compound	symmetry	theory	ΔH_f [eV atom⁻¹]
Ca2MnRh3	R-3m	r2SCAN meta-GGA	-0.45